Simulation summary

Q: What does r2SCAN give for ZrCuCsSe2S (Cmcm, orthorhombic)?
A: The density is 5.12 g/cm3, the formation energy ΔEcp relative to the most competing phases is -3 meV atom⁻¹ and the cohesive energy of the solid is 4.44 eV atom⁻¹.

Task: estimate the r2SCAN+rVV10 result for HgAgOF (Cmcm, orthorhombic).
Answer: density 8.96 g/cm3, formation energy ΔEcp relative to the most competing phases 28 meV atom⁻¹, cohesive energy of the solid 2.71 eV atom⁻¹ and N(EF) 0.05 per eV per atom

Q: What does r2SCAN give for GaZn16Ge15N32 (P1, triclinic)?
A: The density is 6.06 g/cm3, the formation energy ΔEcp relative to the most competing phases is 20 meV atom⁻¹, the cohesive energy of the solid is 4.03 eV atom⁻¹ and the N(EF) is 0.18 per eV per atom.

Task: estimate the r2SCAN+U+rVV10 result for Mo3Li2F20 (P-3, trigonal).
Answer: density 3.47 g/cm3 and formation energy ΔEcp relative to the most competing phases 36 meV atom⁻¹

Task: estimate the r2SCAN result for CdPt2Ti (Pmma, orthorhombic).
Answer: density 13.96 g/cm3, formation energy ΔEcp relative to the most competing phases 72 meV atom⁻¹, cohesive energy of the solid 4.99 eV atom⁻¹ and N(EF) 0.58 per eV per atom

Q: What does r2SCAN give for Pt4Ge2As3Se3 (P21)?
A: The density is 10.29 g/cm3, the formation energy ΔEcp relative to the most competing phases is 34 meV atom⁻¹, the cohesive energy of the solid is 4.43 eV atom⁻¹ and the N(EF) is 0.25 per eV per atom.

Task: estimate the r2SCAN result for RaSiTeSe2 (Pnma).
Answer: density 5.73 g/cm3 and cohesive energy of the solid 3.82 eV atom⁻¹

Experiment gives MoO3 (Pnma) a density of 4.7 g/cm³ (298 K).
Task: estimate the HSE06 result for MoO3 (Cmcm, orthorhombic).
Answer: density 4.20 g/cm3

Q: What does r2SCAN+rVV10 give for sulvanite NbCu3Te4 (P-43m, cubic)?
A: The density is 6.40 g/cm3, the formation energy ΔEcp relative to the most competing phases is -77 meV atom⁻¹ and the cohesive energy of the solid is 3.98 eV atom⁻¹.

Task: estimate the r2SCAN result for UThLa6O8Te5 (I4mm, tetragonal).
Answer: density 7.40 g/cm3, formation energy ΔEcp relative to the most competing phases 37 meV atom⁻¹, cohesive energy of the solid 6.40 eV atom⁻¹ and N(EF) 0.02 per eV per atom

Experiment gives AgKSe (P4/nmm) a density of 4.84 g/cm³ (PbFCl type, X-ray density, X-ray diffraction).
Task: estimate the r2SCAN+rVV10 result for AgKSe (P4/nmm, tetragonal).
Answer: density 4.93 g/cm3, formation energy ΔEcp relative to the most competing phases 8 meV atom⁻¹ and cohesive energy of the solid 3.06 eV atom⁻¹

As measured, Fe2C (phase not stated) has a density of 7.185 g/cm³ (X-ray).
Q: What does r2SCAN give for η-Fe2C?
A: The density is 7.24 g/cm3, the formation energy ΔEcp relative to the most competing phases is 199 meV atom⁻¹, the cohesive energy of the solid is 5.45 eV atom⁻¹ and the N(EF) is 0.53 per eV per atom.

Task: estimate the r2SCAN result for AcAs (Fm-3m, cubic) (ISPIN = 1).
Answer: density 7.50 g/cm3 and cohesive energy of the solid 4.98 eV atom⁻¹

Q: What does r2SCAN+rVV10 give for Ag2Te2Se (R-3m, rhombohedral)?
A: The density is 7.07 g/cm3, the formation energy ΔEcp relative to the most competing phases is 70 meV atom⁻¹, the cohesive energy of the solid is 2.81 eV atom⁻¹ and the N(EF) is 0.48 per eV per atom.

Task: estimate the r2SCAN+rVV10 result for Ti3ON (R3c).
Answer: density 5.22 g/cm3, formation energy ΔEcp relative to the most competing phases 47 meV atom⁻¹, cohesive energy of the solid 6.49 eV atom⁻¹ and N(EF) 0.58 per eV per atom

Q: What does r2SCAN give for AlPdO4 (Cmmm, orthorhombic)?
A: The density is 5.56 g/cm3, the formation energy ΔEcp relative to the most competing phases is 122 meV atom⁻¹, the cohesive energy of the solid is 4.66 eV atom⁻¹ and the N(EF) is 0.34 per eV per atom.

Task: estimate the r2SCAN result for SrKB3O6 (C2221, orthorhombic).
Answer: density 2.60 g/cm3 and cohesive energy of the solid 6.15 eV atom⁻¹

Q: What does rev-vdW-DF2 give for InSbO3 (R-3, rhombohedral)?
A: The density is 5.56 g/cm3 and the formation energy ΔEcp relative to the most competing phases is 60 meV atom⁻¹.

Task: estimate the r2SCAN result for Ru2Ni8PrLa (Pmm2, orthorhombic).
Answer: density 8.91 g/cm3, formation energy ΔEcp relative to the most competing phases 99 meV atom⁻¹ and N(EF) 0.87 per eV per atom

Q: What does r2SCAN give for Mo2Si (I4/mcm, tetragonal)?
A: The density is 8.44 g/cm3, the formation energy ΔEcp relative to the most competing phases is 61 meV atom⁻¹, the cohesive energy of the solid is 5.62 eV atom⁻¹ and the N(EF) is 0.72 per eV per atom.

Task: estimate the r2SCAN result for Cd2HgSiO5 (P4/nmm, tetragonal).
Answer: density 7.49 g/cm3, formation energy ΔEcp relative to the most competing phases 49 meV atom⁻¹ and cohesive energy of the solid 4.04 eV atom⁻¹

Task: estimate the r2SCAN+rVV10 result for TiNaS4 (P21/c, monoclinic).
Answer: density 2.66 g/cm3, formation energy ΔEcp relative to the most competing phases 4 meV atom⁻¹ and cohesive energy of the solid 4.20 eV atom⁻¹

Task: estimate the r2SCAN result for Hf5Hg4N4 (P63/mmc, hexagonal).
Answer: density 14.42 g/cm3, formation energy ΔEcp relative to the most competing phases 54 meV atom⁻¹, cohesive energy of the solid 5.22 eV atom⁻¹ and N(EF) 0.28 per eV per atom

Q: What does r2SCAN give for TlV15S2 (I4/mmm, tetragonal)?
A: The density is 6.47 g/cm3, the cohesive energy of the solid is 4.56 eV atom⁻¹ and the N(EF) is 1.031 per eV per atom.

Q: What does r2SCAN give for Sr2Pa3Hf5N10 (C2/m) (no spin)?
A: The density is 11.67 g/cm3, the cohesive energy of the solid is 6.84 eV atom⁻¹ and the N(EF) is 0.356 per eV per atom.

Q: What does r2SCAN give for MgNi2Sb (Fm-3m)?
A: The density is 7.67 g/cm3, the formation energy ΔEcp relative to the most competing phases is 130 meV atom⁻¹, the cohesive energy of the solid is 3.58 eV atom⁻¹ and the N(EF) is 0.39 per eV per atom.

Q: What does r2SCAN give for α-Ga5Fe6?
A: The density is 7.84 g/cm3, the formation energy ΔEcp relative to the most competing phases is 11 meV atom⁻¹, the cohesive energy of the solid is 3.94 eV atom⁻¹ and the N(EF) is 0.41 per eV per atom.

Q: What does r2SCAN give for GdGe26Si26P (R3m)?
A: The density is 3.99 g/cm3, the formation energy ΔEcp relative to the most competing phases is 97 meV atom⁻¹ and the cohesive energy of the solid is 4.22 eV atom⁻¹.

Q: What does r2SCAN+rVV10 give for SnIn2CdN4 (Pmn21, orthorhombic)?
A: The density is 6.94 g/cm3, the formation energy ΔEcp relative to the most competing phases is 37 meV atom⁻¹ and the cohesive energy of the solid is 3.69 eV atom⁻¹.

Q: What does r2SCAN give for Co16ScSi15 (R3, rhombohedral)?
A: The density is 6.76 g/cm3, the formation energy ΔEcp relative to the most competing phases is 54 meV atom⁻¹, the cohesive energy of the solid is 5.13 eV atom⁻¹ and the N(EF) is 0.20 per eV per atom.

Q: What does r2SCAN give for MnFe3AuN4 (R3m)?
A: The density is 7.52 g/cm3, the cohesive energy of the solid is 4.54 eV atom⁻¹ and the N(EF) is 0.305 per eV per atom.

Task: estimate the r2SCAN result for Fe3GaGe2 (P6/mmm).
Answer: density 7.29 g/cm3, formation energy ΔEcp relative to the most competing phases 1 meV atom⁻¹, cohesive energy of the solid 4.18 eV atom⁻¹ and N(EF) 0.30 per eV per atom